{"compound": "Zr6CuTe2", "space_group": "#189", "method": "r²SCAN", "V/N [Å³/atom]": 21.5}
{"compound": "ordered Cd0.5Hg0.5Se0.25S0.75", "space_group": "#8", "method": "GGA-PBEsol", "V/N [Å³/atom]": 26.0}